DFT results

Calculations on hexagonal SrBeGe in P63/mmc, No. 194 with DFT (r2SCAN) yield a density ρ of 4.25 g/cm^3, an energy of cohesion of 3.61 eV/atom and a density of states at the Fermi energy of 0.20 per eV per atom.

Calculations on tetragonal LiTl2FeCl6 in P4/mbm, No. 127 with r²SCAN+U+rVV10 yield a density ρ of 4.84 g/cm^3 and an energy relative to competing phases of 26 meV per atom.

With DFT (r2SCAN), we obtain for orthorhombic Na2Ag2GeO4 in Pban, No. 50 a density ρ of 4.26 g/cm^3, an energy relative to competing phases of 99 meV per atom and an energy of cohesion of 3.82 eV/atom.

Calculations on rhombohedral CaGa4N4 in R-3m, No. 166 with DFT (r2SCAN) yield a density ρ of 5.56 g/cm^3 and an energy of cohesion of 4.28 eV/atom.

Calculations on monoclinic LiCr2F6 in Pc, No. 7 with r²SCAN+U yield a density ρ of 3.67 g/cm^3.

With DFT (r2SCAN), we obtain for tetragonal Sr2ScOsO6 in P4/mmm, No. 123 a density ρ of 6.54 g/cm^3 and an energy of cohesion of 5.95 eV/atom.

Calculations on tetragonal NaFeO2 (sodium ferrite) in I-4m2, No. 119 with r²SCAN+U yield a density ρ of 2.85 g/cm^3 and an energy relative to competing phases of 92 meV per atom. Experimentally, NaFeO2 (phase not stated) has a density of 4.05 g/cm³.

Calculations on tetragonal RbBF4 (rubidium fluoroborate) in I41/amd, No. 141 with DFT (r2SCAN) yield a density ρ of 3.22 g/cm^3, an energy relative to competing phases of -295 meV per atom and an energy of cohesion of 4.99 eV/atom.

With r²SCAN+U, we obtain for cubic CsBaCrF6 in F-43m, No. 216 a density ρ of 4.81 g/cm^3 and an energy relative to competing phases of 45 meV per atom.

Calculations on NiPtZn2 in Pbcm (no spin) with r²SCAN+rVV10 yield a density ρ of 12.28 g/cm^3, an energy of cohesion of 3.92 eV/atom and a density of states at the Fermi energy of 0.444 per eV per atom.

With DFT (PBE), we obtain for BaAuSb in P63/mmc a density ρ of 7.93 g/cm^3, an energy relative to competing phases of -159 meV per atom, an energy of cohesion of 3.48 eV/atom and a density of states at the Fermi energy of 0.044 per eV per atom.

With r²SCAN+rVV10, we obtain for rhombohedral Cs3BiCl6 (cesium hexachlorobismuthate(III)) in R-3c, No. 167 a density ρ of 3.51 g/cm^3, an energy relative to competing phases of 21 meV per atom and an energy of cohesion of 3.23 eV/atom. When Cs3BiCl6 (C2/c) is measured, the density is 3.64 g/cm³ (298 K).

With r²SCAN+rVV10, we obtain for orthorhombic CsPaS3 in Pnma, No. 62 a density ρ of 4.91 g/cm^3, an energy relative to competing phases of 58 meV per atom and an energy of cohesion of 5.16 eV/atom.

With DFT (r2SCAN), we obtain for tetragonal V3WMn8Al2Si2 in P4/mmm, No. 123 a density ρ of 6.75 g/cm^3 and a density of states at the Fermi energy of 0.33 per eV per atom.

With r²SCAN+rVV10, we obtain for hexagonal La3SbSe2 in P63/mmc, No. 194 a density ρ of 6.35 g/cm^3, an energy relative to competing phases of 30 meV per atom, an energy of cohesion of 5.48 eV/atom and a density of states at the Fermi energy of 0.29 per eV per atom.

Calculations on CuFeCrO4 in Imma with r²SCAN+U yield a density ρ of 5.37 g/cm^3.